| formula | space group | system | theory | remark | defect formation enthalpy ΔHf [eV] |
|---|---|---|---|---|---|
| beta-Ge3N4 | P6_3/m | neutral native nitrogen interstitial, supercell of 28 atoms, under germanium-rich conditions | BLYP+D3 | doubtful: it includes the strain energy of another functional's geometry | 4.2 |
| SrCu2Sb2 | P4/nmm | neutral strontium vacancy, 30-atom simulation cell, with respect to the elemental phases | PET-MAD-S 1.6 (machine-learned potential) | - | 3.5 |
| GaAlInN3 | P3m1 | neutral native nitrogen interstitial, 24-atom simulation cell, with respect to the elemental phases | AM05 | doubtful: it includes the strain energy of another functional's geometry | 3.1 |
| MoAsI | P6_3mc | neutral molybdenum antisite on the iodine site, 24-atom simulation cell, with respect to the elemental phases | rev-vdW-DF2 | - | 3.7 |